First-principles data

Mn2FeSi (F-43m)
functional: PBEsol+DMFT
theoretical band gap: 0.00 eV

As1 Au2 Bi1 (I-42d, No. 122)
functional: MACE-MPA-0 (machine-learned potential)
volume: 25.3 Å³/atom

Cu1 Rh8 (I4/mmm, No. 139)
functional: SevenNet-l3i5 (machine-learned potential)
bulk modulus: 243 GPa

Cr1 Fe3 Se4 (P-43m, No. 215)
functional: DFT (LDA)
remark: doubtful: it includes the strain energy of another functional's geometry
energy of formation: -0.05 eV/atom